S substituting for Cu at the (112)[1-10] symmetric tilt grain boundary in θ-CuAl2 (substituting for Cu 1.5 Å from the boundary plane, one solute atom per 0.83 nm²) was studied in r²SCAN (remark: not checked against measurements; the solute relaxes over 1 Å off that site), where its segregation energy from its most stable form, off the lattice sites beside an empty Cu site, in bulk CuAl2 (negative if bound) equals -0.58 eV.